Calculated properties

When Pb₃Se₄Sn₂Te in #160 is calculated with PET-OMAD-S (machine-learned potential), the cell volume per atom is 28.5 A^3/atom.
When CdN₂Ta in #123 is calculated with PET-OMat-S (machine-learned potential), the frequency of the lowest Γ-point optical mode (negative values denote imaginary frequencies) is -319.1 cm⁻¹.
When Bi₃GaSe₆ in #160 is calculated with GFN1-xTB (tight binding), the cell volume per atom is 24.7 A^3/atom.
We ran DFT-PBEsol on Cu₃Ir in #47 (lattice fixed to that of IrRh₃) and found that its ρ(300 K) is 19.7 μΩ cm.
We ran sX-LDA on Cd2Be2S3Se in R3m (-1.5% uniaxial strain along [1-100]) and found that its calculated lowest direct band-gap energy E_dir is 2.143 eV.
When Y4PAsBi2 in P2/m is calculated with BEEF-vdW, the electronic DOS in a window of about ±0.2 eV centered on the Fermi energy is 0.204 states/eV per atom.
We ran r²SCAN+D3(BJ)-ATM on MgZrZnSn in Pmmm and found that its ΔE_f is -0.36 eV/atom.
We ran DFT-HSE06 on AsGa₃N₂ in #36 and found that its cell parameter a is 10.38 angstrom, its lattice parameter b is 5.942 angstrom, its unit-cell edge length c is 5.596 angstrom, its crystal density is 6.010 g/cc and its average distance from each atom to its closest neighbor is 2.050 angstrom.